{"formula": "AgAu5In2", "sg": "C2", "xc": "MACE-MPA-0 (machine-learned potential)", "formation energy [eV per atom]": -0.12}
{"formula": "Al12Ir3Rh", "sg": "Imm2", "xc": "r²SCAN", "volume [Å³ per atom]": 15.2}
{"formula": "A15 Nb3Pt", "sg": "Pm-3n", "case": "Mn substituting for Pt, 1 in 8", "xc": "GGA-PBEsol", "substitution energy [eV]": 1.27}
{"formula": "Cu2Ge4TaTi", "sg": "P4mm", "case": "neutral Ta antisite on the Cu site (TaCu), 32-atom simulation cell, with respect to the elemental phases", "xc": "HSE06", "remark": "doubtful: it includes the strain energy of another functional's geometry", "formation energy [eV]": 1.45}
{"formula": "NbTaW6", "sg": "Cmmm", "case": "neutral W vacancy (VW) (site 1 of 3), 32-atom simulation cell, with respect to the elemental phases", "xc": "HSE06", "remark": "doubtful: it includes the strain energy of another functional's geometry", "formation energy [eV]": 4.19}
{"formula": "F12Na2OsRu", "sg": "C2", "xc": "GGA-PBEsol", "density [g/cm³]": 3.965, "mean distance to the nearest neighbour [Å]": 1.929, "lattice constant a [Å]": 11.28, "lattice constant b [Å]": 9.044, "lattice constant c [Å]": 5.234, "β of the conventional cell [°]": 117.5}
{"formula": "Al4As5Ga6P3Sb2", "sg": "C2", "xc": "r²SCAN", "mean electron effective mass [electron masses]": 0.13}
{"formula": "Se4Sr5Te (100)", "sg": "I4/m", "case": "t_film = 9.9 Å", "xc": "GGA-PBEsol", "ionization potential [eV]": 4.42}
{"formula": "Pt3Se8Sn", "sg": "P-3m1", "case": "In incorporated on the Pt sublattice (InPt) (site 1 of 2), substitution level 1/9", "xc": "MS-PBEl", "remark": "doubtful: it includes the strain energy of another functional's geometry", "substitution energy [eV]": 0.17}
{"formula": "HfP6Y5", "sg": "C2/m", "xc": "HSE06", "remark": "doubtful: it includes the strain energy of another functional's geometry", "formation energy [eV per atom]": -1.79}
{"formula": "Ga2AlAsSb2", "sg": "Cm", "case": "Mg substituting for Al, 1 in 6", "xc": "optB88-vdW", "remark": "doubtful: it includes the strain energy of another functional's geometry", "substitution energy [eV]": 0.44}
{"formula": "AgBaMg (100)", "sg": "I4/mmm", "case": "t_film = 11.8 Å", "xc": "r²SCAN+SOC", "theoretical band gap [eV]": 0.00}
{"formula": "AlIrLa (10-10)", "sg": "P-62m", "case": "t_film = 6.1 Å", "xc": "r²SCAN", "work function [eV]": 2.66}
{"formula": "CZr2", "sg": "P-3m1", "xc": "GGA-PBEsol", "volume [Å³ per atom]": 16.9}
{"formula": "C6Ge2Si5Sn3", "sg": "P1", "case": "N incorporated on the C sublattice (NC) (site 4 of 6), substitution level 1/12", "xc": "LDA", "density of states within about 0.4 eV of the Fermi level [states/eV per atom]": 0.165}
{"formula": "Ca2GeO6Si", "sg": "Fm-3m", "xc": "GGA-PBEsol", "volume [Å³ per atom]": 9.7}